Computed values

Q: What does DFT (r2SCAN) give for a germanium atom occupying an indium lattice site in cubic InAl3P4 in P-43m, cubic (ordered alloy)?
A: The Bader charge of the Ge atom in charge state +1 is 0.79 e.